DFT results

monoclinic Bi2Se3 (bismuth triselenide) (C2/m) | r2SCAN+D4 | formation energy per atom: -0.43 eV per atom [measured: Bi2Se3 (R-3m): formation enthalpy = -145.5 kJ/mol (298.15 K)]
MgSiP2 (P41212) | r2SCAN | net spin moment: 0.00 μ_B/atom